Computed values

hfac ligand loss on Ru(0001) (RuO(hfac)* → RuO* + hfac*) (hfac: hexafluoroacetylacetonate) was studied in rev-vdW-DF2 (remark: this method puts whole depositions too far uphill), where its ΔE$_{rxn}$ (species adsorbed separately) equals 0.11 eV.
Within HSE06-D3(BJ)//r2SCAN+rVV10, the reaction OH* + MeSO3H → O3SMe* + H2O (surface group's replacement) on hydroxylated MgO(111), with 13.1 bridging OH per nm² (0.91 nm² cell) (remark: not checked against measurements) is found to have an overall reaction energy, from separated reactants to separated products of -1.40 eV, a reaction energy excluding product desorption (separated reactants to adsorbed products) of -1.94 eV and an energy needed to release the adsorbed product into the gas phase of 0.54 eV.
the reaction BN* → B* + N* on Si-terminated tetragonal MoSi2(112) was studied in optB88-vdW//rev-vdW-DF2 (remark: not checked against measurements; the surface itself rearranges; an adsorbed atom has sunk below the surface), where its ΔE$_{rxn}$ (species adsorbed separately) equals -0.19 eV.
Within optB88-vdW//rev-vdW-DF2, loss of one I atom from adsorbed SiI$_{4}$ to the surface, forming SiI$_{3}$* and I*, on Si-terminated TaSi$_{2}$(10$\bar{1}$2) (remark: not checked against measurements; the surface itself rearranges) is found to have a ΔE$_{rxn}$ (species adsorbed separately) of -1.64 eV.